DFT results

crystal, space group, case, method, remark, result
monoclinic InGaZnO4 (IGZO), #10, "Zn on the In site (Zn_In), Ga and Zn ordered in rows, charge +1, spin 1, on the In site with 6 O at a mean 2.19 Å, about Cs symmetry, nucleus: In with 6 O at 2.16 to 2.23 Å, 3.86 Å from the atom with the most spin, mean of 2 alike", r2SCAN on HSE06 geometries, -, e²Qq/h of ¹¹⁵In 141 MHz; integrated spin magnetization in the atom's Voronoi volume -0.002 electrons
bixbyite indium oxide, #206, "In vacancy (V_In), charge +1, spin 1, on the In site with 6 O at a mean 2.19 Å, about C1 symmetry, nucleus: In with 6 O at 2.07 to 2.29 Å, 2.29 Å from the atom with the most spin", DD-PBE0 on HSE06 geometries, "a lower, rearranged state exists; the state is in doubt; the sign means little, as η is near 1", e²Qq/h of ¹¹⁵In 142 MHz